[r²SCAN] an O vacancy with added H near the interface of orthorhombic Hf0.5Zr0.5O2(100) on amorphous SiO2, 5.7 Å into the amorphous SiO2 from interface 1 (remark: one site in one model; shallow levels aren't counted; the passivant doesn't stay bonded at the defect; includes a wider rearrangement of the stack): stable charge state (EF at VBM of orthorhombic Hf₀.₅Zr₀.₅O₂) = 3 e, stable charge state with the Fermi level at the CBM of orthorhombic Hf₀.₅Zr₀.₅O₂ = 0.00 e
[r2SCAN on HSE06 geometries] zircon-type hafnium silicate, V_O-La_Hf, charge +2, spin 1/2, about C1 symmetry, nucleus: O with 1 Si at 1.65 Å and 2 Hf at 2.10 to 2.88 Å, with the most spin (remark: the defect's images may have set the spin's place; in a test radical the isotropic part was over 25% off the all-electron value): ¹⁷O isotropic hyperfine coupling constant = -77.8 MHz, ¹⁷O anisotropic hfi parameter (A∥ − a)/2 = -83.5 MHz
[PBEsol] hydroxylated α-cristobalite SiO₂(101) (single silanols, 4.9 OH/nm²), band of the O-H stretch of OH bonded to Si (the lower in wavenumber of 2 such; one mode per cell) at the reacting site after the step Zn-O-H* + HfCl4 → Zn-O-HfCl3* + HCl (earlier: ZnMe2 binds at O-H and loses Me as CH4, then H2O replaces the grafted group's Me with OH, releasing CH4), cell area 1.6 nm² (remark: not checked against measurements; the product may have lower forms; rough, from few k-points): integrated IR absorption intensity per cell, summed over both in-plane polarisations = 96 km/mol
[DD-PBE0 on HSE06 geometries] o-hafnia (Pca2₁), V_O-La_Hf, charge 0, spin 1/2, on the O site with 3 Hf at a mean 2.10 Å, about C1 symmetry, nucleus: O with 3 Hf at 2.03 to 2.24 Å, 4.01 Å from the atom with the most spin (remark: the electron may be partly the host's own): ¹⁷O isotropic hyperfine coupling constant = -7.40 MHz, ¹⁷O anisotropic hfi parameter (A∥ − a)/2 = -1.96 MHz, ¹⁷O CQ = 1.77 MHz, Voronoi atomic spin population ρ = 0.035 electrons
[HSE06 on r2SCAN geometries] amorphous In-Ga-Zn oxide (In:Ga:Zn = 3:2:1), In atom (bonded to 6 O; 3.95 Å from the defect) at an O vacancy holding one H (charge +1; as H on metal; the missing O was bonded to 1 In, 1 Ga and 1 Zn; nearest metals Ga at 1.8 Å, Zn at 1.9 Å, In at 2.3 Å, Ga at 3.2 Å and Ga at 3.5 Å) (remark: such values missed their lab check, which had only other elements; a learned potential made the glass): ¹¹⁵In quadrupole coupling C_Q (eQV_zz/h) = -164 MHz
[HISS] α-Al2O3 (R-3c), As on Al's site, net spin 1 μB at charge -1 and 0 μB at charge -2 (remark: such values missed their lab check): PL FWHM (0 K, electron capture, initial charge -1) = 0.65 eV, emission FWHM at 0 K for hole capture in charge state -2 = 0.70 eV
[optB88-vdW on rev-vdW-DF2 geometries] bare CoSi2(111), ending in a Si-Co-Si trilayer, ordered monolayer of the thiol C8H18S (R-SH → RS* + ½ H2, R = octyl), molecular coverage 4.1 nm⁻², 2 per periodic cell (remark: not checked against measurements; noisy by about 0.05 eV): work function Φ of the uncoated substrate = 5.32 eV
[RPBE//rev-vdW-DF2] the reaction RuCp2* → Ru(cyclo[CCHCHCHCH])(Cp)* + H* on Ru(0001) precovered with 3.8 CO per nm², 1.59 nm² cell (remark: the reactant is unbound in this method, so this means little): forward activation barrier from the adsorbed reactant = 0.30 eV